Calculated properties

Calculations on Cs2SiAs2 [P42/mcm] with HSEsol yield a magnetization M of 0.00 μ_B/atom. With r2SCAN+rVV10, we obtain for orthorhombic perovskite barium plutonate (remark: the magnetic order is undecided) a maximum atomic magnetic moment μ_max of 3.55 μB, a magnetic polarization J of 0.00 T and an energetic preference for ferromagnetism over the lowest-lying alternative ordering of 0.0 meV per magnetic atom. With DFT-r2SCAN, we obtain for CsTa₆₈S₈ [Cmmm] a cell volume per atom of 19.4 Å^3/atom. With r2SCAN+rVV10, we obtain for Li2Ca2MgSn2Te6 [R3m] a cell volume per atom of 30.3 Å^3/atom. Calculations on BaPaN₂ [Fd3̄m] with r2SCAN+rVV10 yield a cell volume per atom of 17.7 Å^3/atom. With DFT-PBEsol, we obtain for a Ba₅Ga₂(411) slab [Ibam] (remark: perhaps lowered by a distortion) a surface formation energy of 0.41 J m-2. Calculations on Hg2GeSiP4 [I-42m] (face: (0 0 1)) with r2SCAN+rVV10 (remark: with most of the surface rearranged) yield an average surface energy of the equilibrium crystal shape of 0.66 J m-2, a largest {hkl} Wulff area fraction of 44 %, a flatness of the Wulff construction of 1.08, a crystal elongation from the Wulff construction of 1, a sphericity of the Wulff shape of 0.97 and an energy of formation for a particle 5 nanometres in size of 0.131 eV/atom. Calculations on the (101) surface of B3AsP2 [Cc] with r2SCAN+rVV10 yield a surface formation energy of 2.12 J m-2. With DFT-PBEsol, we obtain for CaRh₃Ga₂ [P6/mmm] an E_f of -0.63 eV/atom. With DFT-r2SCAN, we obtain for Ti2PdHg [P4/nmm] a maximum atomic magnetic moment μ_max of 0.88 μB, a magnetic polarization J of 0.00 T, a magnitude of the spin polarization at the Fermi level of 0.00 % and an energetic preference for ferromagnetism over the lowest-lying alternative ordering of -8 meV per magnetic atom. With DFT-r2SCAN, we obtain for LiSr₂Mg₂AlN₄ [P2₁/m] a crystallographic density Dx of 3.84 g/cm³, an energy relative to competing phases of 21 meV per atom and a cohesive energy (E_coh) of 4.12 eV/atom. Calculations on the (213̄0) surface plane of SnTe (tin telluride) [P6₃/mmc] with r2SCAN+rVV10 yield a surface formation energy of 0.38 J m-2.